First-principles data

compound & symmetry & case & theory & remark & result \\
\hline
LaPdGa₆ & P4/mmm & r2SCAN-optimized geometry & r2SCAN with spin–orbit coupling + Boltzmann transport with a constant mean free path & the same calculation in r2SCAN missed its lab check; so anisotropic that a polycrystal's value can lie far from the mean & Hall carrier density at 295 K from the absolute value of the average Hall coefficient 0.919 ×10²² cm⁻³; Hall mobility at 295 K divided by the mean free path in nm 3.82 cm²/Vs \\
the gas-phase dissociation C3F6 → CF3CCF2 + F & - & parent molecule: hexafluoropropene & ωB97M-V//ωB97X-D3(BJ) & not checked against measurements & bond dissociation energy at 0 K 5.17 eV \\
zinc-blende gallium arsenide & - & B replacing As, defects of charge -2, ignoring scattering from mobile carriers & PBEsol (partly with r2SCAN force constants) + T-matrix and Boltzmann transport & the same calculation in r2SCAN missed its lab check on dopants that give free carriers; the defect's scattering is probably a little low & defect density required to reduce the lattice thermal conductivity by 10% at room temperature 3e+19 cm^-3; defect density required to reduce the lattice thermal conductivity by 50% at room temperature 5.2e+20 cm^-3 \\
m-HfO₂ (010) slab in vacuum (P21/c, 6 cation layers) & - & uncapped, biaxial strain: +1.5% & LDA on r2SCAN+rVV10 geometries & not checked against measurements & surface energy γ (mean of both faces, relative to the equally strained crystal) 1.82 J/m2; total energy referenced to the zero-strain bulk monoclinic phase (space group P21/c) 538.5 meV per cation; bulk energy change from the unstrained monoclinic (P21/c) phase to the parent crystal at the slab's strain 25.3 meV per cation; magnitude of the vacuum-level offset between the two faces 0.00 eV \\
wurtzite gallium nitride & - & F–F complex (F_N–F_N), charge +2, C1 symmetry, atom: the defect's F with the shorter distance to its nearest Ga, with 3 Ga, 1 N and 1 F as neighbours & DFT-r2SCAN & - & single-atom spring constant k_max along the stiffest direction with all other atoms clamped 9.68 eV/Å²; self-force constant along the middle principal axis with the rest of the lattice frozen 5.72 eV/Å²; self-force constant along the softest principal axis with the rest of the lattice frozen 3.33 eV/Å² \\
HCHO(ads) → HCO(ads) + H(ads) on the Pt(111) surface & - & - & optB88-vdW//rev-vdW-DF2 & the same calculation in rev-vdW-DF2 missed its lab check & transition-state energy relative to the adsorbed reactant 0.20 eV; transition-state level on the energy profile, with the gas-phase reactant as zero -0.46 eV \\
gas-phase dissociative ionization e⁻ + V(NEtMe)3 → V(NEtMe)2⁺ + NEtMe + 2 e⁻ & - & - & ωB97M-V//ωB97X-D3(BJ) & not checked against measurements & thermochemical onset at 0 K 8.77 eV \\
polar orthorhombic (Pca21) HfO2 with Si on 6.25% of the cation sites & - & clamped to the polar phase's (001) plane at 0% biaxial strain, in its own lowest orientation, one quasi-random Hf30Si2O64 cell & DFT (LDA) & not checked against measurements & shortest axis of the pseudocubic unit cell 4.948 Å; second-longest pseudocubic lattice parameter 4.970 Å; length of the longest pseudocubic cell edge 5.207 Å \\
reaction Ti(N(CH3)2)3(Cp)* → Ti(N(CH3)2)3* + (Cp)* on Si-terminated C54-TiSi2(111) & - & - & RPBE//rev-vdW-DF2 & this method puts whole depositions too far uphill; the surface itself rearranges & ΔE of reaction with adsorbates at infinite separation 0.00 eV \\
gas-phase dissociative electron attachment e⁻ + ZrF4(py) → ZrF3(py)⁻ (rearranged) + F & - & py: pyridine & ωB97M-V//ωB97X-D3(BJ) & not checked against measurements & thermochemical onset at 0 K 4.95 eV \\
ZrB2 & P6/mmm & dissolved Ru, rich limits set by the pure elements or spontaneous vacancies, ignoring other compounds & PBEsol on r2SCAN geometries & not checked against measurements; may not be converged with the cell's size; this route is in doubt & activation energy for interstitial diffusion at equilibrium under Zr-rich conditions, referenced to the most stable site 6.93 eV; activation energy for interstitial diffusion at equilibrium under B-rich conditions, referenced to the most stable site 9.94 eV \\
HZO (HfZrO₄) & Pc & Rh replacing Hf, ferroelectric orthorhombic phase with alternating (001) planes of Hf and Zr, q = -3 & DFT-r2SCAN & such values missed their lab check & O 1s binding energy shift from the defect-free crystal in the initial-state approximation, for one atom 2.0 Å from the defect centre (lower value of 2 site types at this distance) -0.19 eV; initial-state ΔE_B(O 1s) w.r.t. perfect crystal (one atom at r = 2.0 Å from defect center, higher-valued of 2 site types at this r) 0.00 eV; O 1s binding energy shift from the defect-free crystal in the initial-state approximation, for one atom 2.1 Å from the defect centre (lower value of 2 site types at this distance) -0.39 eV; initial-state ΔE_B(O 1s) w.r.t. perfect crystal (one atom at r = 2.1 Å from defect center, higher-valued of 2 site types at this r) -0.10 eV; O 1s XPS binding energy shift from the pristine host (initial-state approximation, one atom 2.9 Å away from the defect center) -1.03 eV; O 1s XPS binding energy shift from the pristine host (initial-state approximation, one atom 3.0 Å away from the defect center) -0.51 eV \\
bare anatase TiO2(101) & - & etch step CH3Cl(g) → CH3 (on 1 O) + Cl (on 1 Ti) (CH3Cl breaking its C-Cl bond), 1.16 nm² cell & HSE06-D3(BJ)//r2SCAN+rVV10 & not checked against measurements & adsorption energy before reaction (negative if bound) -0.65 eV; product energy with respect to the separated reactants -0.83 eV \\
amorphous In-Ga oxide (In:Ga = 1:1) & - & In atom (bonded to 6 O; to 5 O without the defect; 2.66 Å from the defect) at interstitial H (charge -1; as H on metal; nearest metals Ga at 1.7 Å, In at 2.0 Å, In at 2.7 Å, Ga at 3.0 Å and In at 3.6 Å) & DFT-r2SCAN & not checked against measurements; a learned potential made the glass; usually not the lowest form at this charge; without the cell's charged background, about 0.2 eV higher per unit of positive charge; with the core hole its sign may differ & initial-state ΔBE(In 1s) vs. the In mean in the defect-free film -0.08 eV; initial-state In 1s core-level binding energy shift relative to the same atom in the defect-free structure 0.01 eV \\
gaseous Hf(NEt2)3 & - & name: tris(diethylamido)hafnium & ωB97M-V//ωB97X-D3(BJ) & - & Hf 5d component of the MO emptied upon vertical ionization 51 %; Hf 6s component of the MO emptied upon vertical ionization 32 %; proportion of the orbital vacated on vertical ionisation lying outside the occupied shells of the free atoms 8 %; RMS radius of the orbital vacated by vertical ionization 1.8 Å \\
gas-phase dissociative ionization e⁻ + SnCl(NMe2)2 → Sn(NMe2)2⁺ + Cl + 2 e⁻ & - & - & PBE0-D3(BJ)//ωB97X-D3(BJ) & not checked against measurements & thermochemical onset at 0 K 9.36 eV \\
gaseous AsF3 & - & name: arsenic trifluoride & ωB97M-V//ωB97X-D3(BJ) & not checked against measurements & adiabatic ionization energy (AIE) 12.32 eV; adiabatic electron affinity 0.65 eV; VDE (anion) 2.87 eV \\
reaction 2 Ru(dmbd)(CO)3(g) + 3 SiH4(g) → Ru2Si3(s) + 4 CH3CCH(g) + 6 CO(g) + 8 H2(g) & - & dmbd: 2,3-dimethylbutadiene & rev-vdW-DF2 & this method missed its lab check, putting depositions too far uphill & ΔE_elec of reaction 9.84 eV; reaction free energy at 200 °C with each gas at 1 bar -0.02 eV; reaction free energy at 300 °C with each gas at 1 bar -1.82 eV; reaction free energy at 400 °C with each gas at 1 bar -3.61 eV \\
bare AlN(10-10) & - & surface Al atom (bonded to 3 N, and to F of the adsorbate; 0.1 Å below the adsorbate-free surface's top heavy atom; one of 2 alike) beside reacted SiF4 (split into F3Si (on Al and N) and F (on Al)), coverage 1.08 per nm² & PBEsol ΔSCF on r2SCAN+rVV10 geometries & its lab check passed, but had no case like this; its calibration, in a metal, may not carry over; other products may be lower & aluminum 2p3/2 ionisation energy referred to the adsorbate-free surface's vacuum level after calibration against a single measured line 78.33 eV \\
gaseous Ir(SiH3)(CO)4⁻ & - & doublet, anion of: tetracarbonyl(silyl)iridium & ωB97X-D3(BJ) & - & widest angle at iridium between Ir–C and Ir–Si bonds 178 deg \\
rhodium (Rh) & Fm3̄m & Ar interstitial migration, at the highest-energy saddle point for 3D diffusion, Ar coordinated by 7 Rh & DFT-r2SCAN & - & q_Bader(Ar) -0.19 e; QTAIM atomic basin volume of Ar 11.1 Å3 \\
splitting of surface-bound OH into adsorbed hydrogen and oxygen atoms on Mo(110) & - & - & RPBE//rev-vdW-DF2 & - & transition-state energy relative to the adsorbed reactant 0.64 eV \\
amorphous In-Zn mixed oxide with a molar In-to-Zn ratio of 5:1 & - & In atom (neighbours O at 2.07, 2.12, 2.12 and 2.28 Å; H at 1.98 and 2.10 Å; nearest metal Zn at 3.14 Å; 1.98 Å from the defect) at an O vacancy holding two H (charge 0; as two H on metals; the missing O was bonded to 3 In; nearest metals In at 2.0 Å, In at 2.1 Å, In at 2.3 Å, In at 2.8 Å and In at 3.3 Å) & HSE06 on r2SCAN geometries & such values missed their lab check, which had only other elements; a learned potential made the glass & ¹¹⁵In C_Q 228 MHz; asymmetry parameter η of the electric field gradient tensor 0.37 \\
H/Ge(111) at a coverage of one H on every top-layer Ge atom & - & etch step (*Ge)GeI3 → *GeI + GeI2(g) (GeI2 leaving), 1.25 nm² surface cell & transition-state theory on r2SCAN+rVV10 & this method missed its lab check on barriers & log10 of the first-order rate constant (s⁻¹) for crossing the reaction barrier at 25 °C -2.8; log10 of the first-order rate constant (s⁻¹) for crossing the reaction barrier at 250 °C 3.9; log10 of the first-order rate constant (s⁻¹) for crossing the reaction barrier at 600 °C 7.4 \\